First-principles data

Task: estimate the HSEsol result for a two-dimensional crystal of WTe$_{2}$.
Answer: electron affinity (EA) 3.37 eV

Q: What does MACE-MPA-0 (machine-learned potential) give for a neutral Nb-on-W antisite (site 3 of 3) in NbW3S8 [Pmm2] (24-atom cell, from the pure elements) (remark: doubtful: it includes the strain energy of another functional's geometry)?
A: The E$_{f}$ is -0.40 eV.

Q: What does DFT-PBEsol give for Al$_{4}$Sb$_{3}$P [No. 215]?
A: The ρ$_{calc}$ is 3.919 g/cm^3, the average nearest-neighbor distance ⟨d$_{NN}$⟩ is 2.515 Å, the lattice parameter a is 5.978 Å, the average bond length from Sb to its 4 closest atoms is 2.642 Å and the average bond length from P to its 4 closest atoms is 2.439 Å.

Task: estimate the DFT-PBEsol result for CuZnO$_{2}$ [No. 156].
Answer: lattice parameter a 3.182 Å and c-axis length 5.256 Å

Q: What does DFT-PBE give for a (010) slab of HfGeO$_{4}$ [No. 65] (film thickness 10.0 Å)?
A: The specific surface energy is 1.19 J m-2.

Task: estimate the hybrid DFT (HSE06) result for CdHgSSe [No. 160] (-3% biaxial strain in the (0001) plane, indexed on the ordered cell).
Answer: calculated widest gap in the density of states around E$_{F}$ 0.759 eV and calculated energy gap between occupied and unoccupied states 0.759 eV

Q: What does DFT-PBEsol give for a (001) slab of C38-type MnAlGe (film thickness 11.7 Å)?
A: The specific surface energy is 1.48 J m-2.

Q: What does rigid-ion Morse (force field) give for MgZnSiGeO6 [R3]?
A: The Voigt–Reuss–Hill shear modulus is 89.88 GPa, the Hill Young's modulus E$_{H}$ is 234.4 GPa, the single-crystal elastic constant C11 is 390.5 GPa, the single-crystal elastic constant C12 is 163.5 GPa, the single-crystal elastic constant C13 is 91.23 GPa and the single-crystal elastic constant C33 is 339.1 GPa.

Q: What does DFT-PBEsol give for a (11$\bar{2}$0) slab of LaNi$_{2}$Si [No. 166] (film thickness 4.0 Å)?
A: The electron work function is 3.78 eV.

Q: What does DFT-PBEsol give for a neutral missing rubidium atom in RbAuSe [No. 63] (+1.6% biaxial (100) strain, 24-atom supercell, elemental reference states)?
A: The E$_{f}$ is 2.74 eV.

Task: estimate the DFT-PBE result for a (101) slab of LaMn$_{2}$Si$_{2}$ [No. 139] (film thickness 3.8 Å).
Answer: electron work function 4.63 eV

In the lab, Fe (Im-3m) shows a mean surface energy of 1.95 J/m² (in ultra high vacuum or helium).
Task: estimate the EAM (force field) result for a (001) slab of Fe [No. 225] (film thickness 20.5 Å).
Answer: specific surface energy 1.49 J m-2

Q: What does DFT-PBE give for Li$_{4}$TaNb$_{3}$O$_{12}$ [No. 146]?
A: The ρ$_{calc}$ is 5.196 g/cm^3, the average nearest-neighbor distance ⟨d$_{NN}$⟩ is 1.932 Å, the lattice parameter a is 5.187 Å, the c-axis length is 27.96 Å, the average bond length from Ta to its 6 closest atoms is 2.017 Å and the average bond length from Nb to its 6 closest atoms is 2.015 Å.

Task: estimate the DFT (LDA) result for Ag6Cr2O8BrCl [P4mm].
Answer: heat of formation -1.09 eV per atom

Task: estimate the DFT-PBE result for a (110) slab of Ag$_{2}$Cd [No. 71] (film thickness 9.8 Å).
Answer: average nearest-neighbor distance ⟨d$_{NN}$⟩ 2.954 Å, film thickness (nucleus to nucleus) 7.730 Å and closest atom–atom distance 2.952 Å

Task: estimate the PBE+U result for MnCoF$_{4}$ [No. 35] (remark: doubtful).
Answer: calculated widest gap in the density of states around E$_{F}$ 3.583 eV

Q: What does rev-vdW-DF2 give for P substituting for S (site 1 of 4) in TaMo3S8 [Pmm2] (1 in 16)?
A: The N(E) within ~0.4 eV of E$_{F}$ is 0.300 states/eV per atom.

Experiment gives bulk CoPt (phase not stated) a band gap of 0 eV (metallic, no gap).
Q: What does DFT (r2SCAN) give for a (001) slab of CoPt [No. 10] (film thickness 12.9 Å)?
A: The calculated VBM–CBM gap is 0.00 eV.

Q: What does DFT-PBEsol give for a (10$\bar{1}$1) slab of LiAg$_{3}$ [No. 194] (film thickness 10.1 Å)?
A: The electron work function is 3.59 eV.

Q: What does DFT-PBEsol give for a two-dimensional crystal of Ga$_{2}$SeS (remark: doubtful)?
A: The ionization potential is 6.15 eV.

Task: estimate the DFT (LDA) result for Zn2AsBr [R3m].
Answer: lattice parameter a 4.050 Å, c-axis length 19.86 Å, ρ$_{calc}$ 5.044 g/cm^3, average nearest-neighbor distance ⟨d$_{NN}$⟩ 2.396 Å and closest atom–atom distance 2.311 Å

Task: estimate the LAK result for Zr2TiNb3 [P-6m2] (remark: doubtful: it includes the strain energy of another functional's geometry).
Answer: heat of formation 0.23 eV per atom

Task: estimate the DFT-PBE result for Mg2Ga3AlO8 [Cm].
Answer: lattice parameter a 10.22 Å, unit-cell parameter b 5.917 Å and c-axis length 5.913 Å

Q: What does DFT-PBE give for TiGe$_{3}$O$_{8}$ [No. 71]?
A: The heat of formation is -1.95 eV per atom.